First-principles data

CaSnN2 (R-3m) by r2SCAN+rVV10 → energy of formation -0.7 eV/atom
AuO$_3$Ta (#12) by DFT (r2SCAN) → density 9.51 g/cm³, energy above competing phases 83 meV/atom, cohesive energy 6.08 eV/atom
Al$_5$Ni$_2$Te$_2$ (#164) by DFT (r2SCAN) → ratio of the second-greatest to the greatest of the three principal plasma energies 1, share of sunlight that a flat surface absorbs 60 %, transmittance of daylight through a film 10 nm thick 40 %, plasmonic quality −ε1/ε2 at 250 nm 0.27, reflectance at 250 nm 54 %, contrast of the reflectance between polarisations at 250 nm 1 points
STe$_8$ (#5), temperature: 600, bands: hse06, carriers: holes, doping: 19 by AMSET without the carriers' screening of phonons (r2SCAN's bands fitted to HSE06's, with spin-orbit coupling) → mobility of holes at 600 K by AMSET 29 cm²/(V s), mobility of holes at 600 K by AMSET along the second-best axis 35 cm²/(V s), share of polar phonons in the pure crystal's scattering of holes at 600 K 64 %, rate at which polar phonons scatter holes in the pure crystal at 600 K 50.9 per ps, mobility with 10¹⁹ holes per cm³ at 600 K by AMSET 25 cm²/(V s), conductivity with 10¹⁹ holes per cm³ at 600 K by AMSET 40 S/cm
Ir$_2$OsP$_4$PtTe$_4$ (#1) by hybrid DFT (HSE06) → net moment 0.0 μB/atom
ordered BiTa$_{2.25}$Nb$_{0.75}$S$_6$ (#189) by hybrid DFT (HSE06) (remark: without spin-orbit coupling) → calculated band gap 0.3 eV
stannite CZGSe by Boltzmann equation in r2SCAN (remark: without scattering by electrons) → ratio of the best direction's lattice thermal conductivity to the worst's at 300 K by the Boltzmann equation in r2SCAN 1.15, lattice thermal conductivity in its worst direction at 300 K by the Boltzmann equation in r2SCAN 6.36 W/(m K), mean lattice thermal conductivity in r2SCAN at 300 K 7 W/(m K); vs lab value: Cu2ZnGeSe4 (phase not stated): thermal conductivity 3.21 W/(m K) (300 K)
ordered ZnSnSb$_{0.5}$As$_{1.5}$ (#5) by r2SCAN+rVV10 → energy of formation -0.2 eV/atom
Be$_4$Ge$_3$Hf$_3$LuSi (#187), (10$\bar{1}$1) surface by DFT (r2SCAN) → surface energy 2.0 J/m2
COY$_3$ (#70) by DFT (r2SCAN) → energy of formation -1.5 eV/atom
Sr5Ca4MgTe10 (R-3m) by Meep, on r2SCAN with the gap of HSE06 (remark: a lower bound) → wire-grid extinction ratio at 248 nm 66.1 dB
CuPSSi (#160), (01$\bar{1}$8) surface by r2SCAN+rVV10 (remark: may be polar) → surface energy 1.0 J/m2